Simulation summary

Bi₄TeS₃Se₂ (space group P2/m, monoclinic) was studied in r2SCAN+D4 (remark: doubtful: it includes the strain energy of another functional's geometry), where its mixing enthalpy with respect to P2/m Bi₂Te₂Se and P2/m Bi₂S₂Se equals 45.29 meV/atom.